| Crystal | System | Theory | Remark | Molecular E_ads, negative for exothermic adsorption [eV] |
|---|---|---|---|---|
| methylated amorphous SiO2 (a model of SiOCH), with 2.8 Si-CH3 and 1.4 OH per nm², carrying the product of O-H* + Ru(EtCp)2 → O-Ru(EtCp)* + EtCpH | H2 adsorbed, surface cell area 1.45 nm² | optB88-vdW//r2SCAN+rVV10 | not checked against measurements; one patch of a glass that a learned potential made; the precursor's own reaction is doubtful; the slab may have a lower form | -0.41 |